transition-state theory on ωB97M-V//r2SCAN+rVV10 (no better than guessing on published processes) gives the initial uptake of tricarbonyl(trimethylenemethane)ruthenium after the inhibitor trimethoxy(propyl)silane (100 Pa; a full layer wherever it stays) on dimerized Si(100) (2×1) with one Si-H bond on every dimer atom vs. a-SiO<sub>2</sub> with [OH] = 4.1 nm⁻² (precursor pressure at the surface 10 Pa) (remark: r2SCAN+rVV10 missed its lab check on sticking probabilities; first steps on ideal surfaces, not a film's selectivity; one patch of a glass that a learned potential made; the limits are for a further step that takes 1 s or no time; the reference surface relaxed to a lower form; the slab has a lower form; this approach missed its lab check on selectivity; uptake on H-terminated Si is rough) a log10 relative uptake rate (H-terminated Si vs. SiO<sub>2</sub>, 350 °C, lower limit) of -6.3 and a log10 uptake rate ratio (H-terminated Si/SiO<sub>2</sub>, 350 °C, upper bound) of -3.5.